First-principles data

compound & space group & case & functional & remark & atomic spin population (Voronoi partitioning) [electrons] \\
\hline
monoclinic HfO$_{2}$ & - & Li at an interstitial site next to Ba substituting for Hf, charge 0, spin 1/2, about C1 symmetry, nucleus: Hf with 7 O at 2.02 to 2.22 Å, 2.17 Å from the atom with the most spin & DD-PBE0 on HSE06 geometries & this charge is never the stable one & -0.005 \\
4H-SiC & - & interstitial C next to Ga substituting for Si, 4H polytype, charge 0, spin 1/2, on the quasi-cubic site of Si, about Cs symmetry, nucleus: C with 3 Si at 1.85 to 1.86 Å and 1 Ga at 1.96 Å, 2.86 Å from the atom with the most spin, mean of 2 alike & r2SCAN on HSE06 geometries & - & 0.009 \\
diamond cubic Si & - & Cr at an interstitial site next to Ga on a lattice site, charge +1, spin 2, about Cs symmetry, nucleus: Si with 4 Si at 2.33 to 2.36 Å, 4.85 Å from the atom with the most spin, mean of 2 alike & DD-PBE0 on HSE06 geometries & - & 0.015 \\
rutile SnO$_{2}$ & - & Ir substituting for Sn, charge +2, spin 1/2, about D2h symmetry, nucleus: Sn with 6 O at 2.05 to 2.12 Å, 3.22 Å from the atom with the most spin, mean of 2 alike & PBEsol on HSE06 geometries & - & -0.001 \\
diamond-cubic Ge & No. 227 & Cd on a lattice site, at the measured lattice, charge 0, spin 1, about C3v symmetry, nucleus: Ge with 4 Ge at 2.44 to 2.46 Å, 2.44 Å from the atom with the most spin, mean of 6 alike & r2SCAN on HSE06 geometries & probably depends on the cell's size; sensitive to the k-mesh & 0.032 \\
monoclinic ZrO2 & P21/c & La on Zr's site next to a vacancy of O, charge 0, spin 1/2, on the O site with 3 Zr at a mean 2.09 Å, about C1 symmetry, nucleus: La with 7 O at 2.24 to 3.13 Å, part of the defect, 3.38 Å from the atom with the most spin & DD-PBE0 on HSE06 geometries & - & 0.189 \\
zinc-blende GaP & - & Te substituting for P next to Si substituting for Ga, charge +1, spin 1/2, about C3v symmetry, nucleus: P with 1 Si at 2.24 Å and 3 Ga at 2.37 to 2.39 Å, 2.24 Å from the atom with the most spin, mean of 3 alike & DD-PBE0 on HSE06 geometries & this charge is never the stable one & 0.046 \\